First-principles data

Cl substituting for S in CsAu3S2 (P-3m1) (1 in 12) was studied in SCAN+rVV10, where its cell spin magnetic moment equals 1.004 μB and its largest local spin magnetic moment μ_spin equals 0.198 μB.
Within DFT (PBEsol), the Ta-Pt-Al compound TaPtAl (F-43m, No. 216) is found to have an incompressibility of 189 GPa.
The (001) facet of HfTi4C2N3 (C2/m, No. 12) (9.7-Å-thick slab) was studied in r2SCAN meta-GGA, where its E_vac − EF equals 3.71 eV.
Within DFT (PBEsol), Cu2CdSiSe3Te (Cm, No. 8) is found to have an orientationally averaged effective hole mass (harmonic average) of 0.152 m₀, a Hill-averaged shear modulus GH of 24.40 GPa, an isotropic Young's modulus in the Voigt–Reuss–Hill (VRH) scheme of 65.14 GPa, a Voigt-Reuss-Hill Poisson ratio ν_VRH of 0.335 and a vL (polycrystal) of 4.173 km s⁻¹.